First-principles data

Compound & Space group & Case & Functional & Remark & Result & measured \\
\hline
(100)-oriented tetragonal V$_2$TiN surface & P4/nmm, No. 129 & 7.5-Å-thick slab & r²SCAN+D3(BJ)-ATM & - & average DOS within approximately ±0.2 eV of the Fermi level 0.916 states/eV per atom & - \\
(11-20)-oriented hexagonal PtCaAs surface & P-6m2, No. 187 & 10.5-Å-thick slab & DFT (LDA) & - & average DOS within approximately ±0.2 eV of the Fermi level 0.400 states/eV per atom & - \\
orthorhombic AgPdPtMg & Pmmm, No. 47 & neutral Pd$_\text{Mg}$ center, 32 atoms per supercell & SOGGA11 & - & average DOS within approximately ±0.4 eV of the Fermi level 0.489 states/eV per atom & - \\
orthorhombic AlGaSe$_3$ & Cmc2$_1$, No. 36 & - & SevenNet-0+D3(BJ) (machine-learned potential) & - & formation energy from the elements -0.7 eV per atom & - \\
tetragonal IrYSi$_3$ & I4mm, No. 107 & - & DFT-HSE06 & - & calculated band gap 0.0 eV & - \\
rhombohedral Ti$_2$Zr$_5$N$_7$ & R-3m, No. 166 & W$_\text{Ti}$ center, with 16.7% tungsten & DFT-r2SCAN & - & average DOS within approximately ±0.4 eV of the Fermi level 0.357 states/eV per atom & - \\
(001)-oriented orthorhombic Ru$_3$Cr surface & Pmmn, No. 59 & 4.6-Å-thick slab & DFT-HSE06 & - & vacuum work function 4.9 eV & - \\
cubic Ag$_3$AsO$_4$ & P-43n, No. 218 & Ti$_\text{As}$ center, site fraction 1/4 & DFT-r2SCAN & - & substitution energy E$_{sub}$ -3.9 eV & - \\
(100)-oriented tetragonal PtCaSiGe$_2$ surface & I4mm, No. 107 & 17.4-Å-thick slab & DFT-PBEsol & - & vacuum work function 4.2 eV & - \\
W13Cr3 & Amm2 & Hf substituting for W (site 2 of 7), 1 in 26 & SG4 & - & average DOS within approximately ±0.4 eV of the Fermi level 0.549 states/eV per atom & - \\
tetragonal ScAsS & P4/nmm, No. 129 & neutral V$_\text{S}$ center, 48 atoms per supercell & SOGGA11 & doubtful: the moment doesn't fit the electron count, so bands are partly filled on this k-mesh & calculated electronic gap between occupied and empty levels 0.000 eV & - \\
Ta2NbWRu2 & Cmmm & (100) surface, 8.9 Å film & DFT-HSE06 & - & vacuum work function 4.7 eV & - \\
trigonal NiPt$_4$La & P-31m, No. 162 & Ga$_\text{Pt}$ center (6-fold site), site fraction 1/24 & DFT-r2SCAN & - & average DOS within approximately ±0.4 eV of the Fermi level 0.706 states/eV per atom & - \\
Mo2Se3Te & C2/m & sheet, 1 layer & optB88-vdW & - & hole effective mass m$_h$* harmonically averaged over directions 0.725 m0 & - \\
MgZn2Se3 & I-4m2 & - & DFT-HSE06 & - & formation energy from the elements -1.0 eV per atom & - \\
(10-10)-oriented hexagonal Nb$_3$Ti$_3$Ge$_2$Si surface & P-62m, No. 189 & 11.8-Å-thick slab & MS-B86bl & doubtful: it includes the strain energy of another functional's geometry & surface energy γ 2.3 J m-2 & - \\
(001)-oriented orthorhombic Ag$_2$S surface & P2$_1$2$_1$2$_1$, No. 19 & 10.6-Å-thick slab & DFT-HSE06 & - & calculated band gap 0.9 eV & bulk Ag2S (P21/c): band gap = 0.92 eV \\
(010)-oriented orthorhombic Ni$_2$Y$_3$Si$_2$ surface & Immm, No. 71 & 8.1-Å-thick slab & DFT-PBEsol & - & calculated band gap 0.0 eV & - \\
rhombohedral Ag$_4$LaMg$_2$Ca & R-3m, No. 166 & neutral Ag$_\text{Ca}$ center, 32 atoms per supercell & DFT-HSE06 & - & average DOS within approximately ±0.4 eV of the Fermi level 0.457 states/eV per atom & - \\
(100)-oriented orthorhombic MoV$_3$ surface & Immm, No. 71 & 9.0-Å-thick slab & WC & - & vacuum work function 4.0 eV & - \\
(001)-oriented orthorhombic Sc$_2$SbSe surface & Pnma, No. 62 & 20.2-Å-thick slab & DFT-PBEsol & - & average DOS within approximately ±0.2 eV of the Fermi level 0.689 states/eV per atom & - \\
monoclinic HfS$_3$ & P2$_1$/m, No. 11 & Ir$_\text{Hf}$ center, with 25% iridium & evGW0@r²SCAN & - & calculated electronic gap between occupied and empty levels 1.071 eV & - \\
tetragonal ZnCd$_6$MgSe$_8$ & P-42m, No. 111 & - & DFT-HSE06 & - & calculated largest energy gap near the Fermi level 1.828 eV; calculated electronic gap between occupied and empty levels 1.828 eV & - \\
triclinic GaPdF$_6$ & P-1, No. 2 & neutral V$_\text{Ga}$ center, 32 atoms per supercell & SOGGA & - & average DOS within approximately ±0.4 eV of the Fermi level 0.478 states/eV per atom & - \\
Ni6Sb & P4/mmm & neutral Sb-on-Ni antisite (site 1 of 3), 28-atom cell & DFT-PBEsol & - & average DOS within approximately ±0.4 eV of the Fermi level 1.339 states/eV per atom; net spin magnetization integrated over the cell 0.001 μ_B; highest spin moment of any atom 0.000 μ_B & - \\
(11-20)-oriented rhombohedral AlB$_3$As$_4$ surface & R3m, No. 160 & 3.5-Å-thick slab & DFT-PBEsol & - & electron affinity (EA) 4.1 eV & - \\
(100)-oriented monoclinic Ca$_3$N$_2$ surface & C2/m, No. 12 & 19.4-Å-thick slab & PET-OMAD-S (machine-learned potential) & - & surface energy γ 0.8 J m-2 & - \\
orthorhombic TiHf$_4$C$_2$N$_3$ & Immm, No. 71 & S$_\text{C}$ center, site fraction 1/6 & SOGGA & doubtful: it includes the strain energy of another functional's geometry & substitution energy E$_{sub}$ 0.6 eV & - \\
hexagonal AlAgCo$_2$ & P-6m2, No. 187 & - & EAM (force field) & - & G$_{Hill}$ 45.97 GPa; Hill Young's modulus E$_H$ 123.0 GPa; C$_{11}$ 199.4 GPa; C$_{12}$ 108.2 GPa; C$_{13}$ 82.11 GPa; C$_{33}$ 199.9 GPa & - \\
(100)-oriented tetragonal SnHgNa$_2$Se$_4$ surface & I-4, No. 82 & 13.5-Å-thick slab & AM05 & - & electron affinity (EA) 3.9 eV & - \\
(010)-oriented orthorhombic AlIn$_2$ surface & Fddd, No. 70 & 9.7-Å-thick slab & vdW-DF & - & vacuum work function 3.8 eV & - \\
(110)-oriented cubic RhSrKH$_6$ surface & F-43m, No. 216 & 5.4-Å-thick slab & DFT (LDA) & doubtful: it includes the strain energy of another functional's geometry & surface energy γ 0.5 J m-2 & - \\